DFT results

Compound, Symmetry, System, Functional, Result
LuBiO3, R-3, at 2 GPa, PBEsol, ε(0) 27
CsRbK2ZnSb2, R3m, in the CsRbK2ZnAs2 lattice, LDA, calculated bandgap energy 1.1 eV
Nb3WB4, Cm, -, r2SCAN+SOC, average DOS within approximately ±0.2 eV of the Fermi level 0.273 states/eV per atom
Sc2Br4ICl, Cm, -, PET-OMat-S+D3(BJ) (machine-learned potential), bulk modulus 15 GPa